DFT results

Within DFT-r2SCAN, Cd3S2O [Cc, No. 9] is found to have a directionally averaged hole effective mass (harmonic mean) of 0.410 m_0 and an E_mix (ref. CdO and CdS, both P63mc) of 28.32 meV per atom.
Within rVV10, Ga2Se3 (gallium sesquiselenide) [C2/m, No. 12] is found to have a directionally averaged hole effective mass (harmonic mean) of 0.562 m_0.
Within DFT-PBEsol, RbICl6 [R-3m] is found to have a directionally averaged hole effective mass (harmonic mean) of 0.524 m_0 and a median ħω of optical transitions of 3.745 eV.
Within DFT-r2SCAN, YAlN2 [P4/mmm, No. 123] is found to have a directionally averaged hole effective mass (harmonic mean) of 0.297 m_0 and an E_mix (ref. YN and AlN, both Fm-3m) of 536.1 meV per atom.
RbMnCl3 (rubidium trichloromanganate) [P4/mbm, No. 127] was studied in DFT-PBEsol (remark: not the ground state; doubtful), where its directionally averaged hole effective mass (harmonic mean) equals 0.537 m_0.
Within DFT-PBEsol, Ca4SnO5 [I4, No. 79] (remark: doubtful) is found to have a directionally averaged hole effective mass (harmonic mean) of 0.829 m_0.
Within DFT-PBEsol, Li3PO4 (lithium orthophosphate) [I-42m, No. 121] (remark: doubtful) is found to have a directionally averaged hole effective mass (harmonic mean) of 6.813 m_0.
A 2D sheet of BiSb5SeTe8 [Cm, No. 8] (1 monolayer) was studied in DFT (LDA), where its directionally averaged hole effective mass (harmonic mean) equals 0.524 m_0.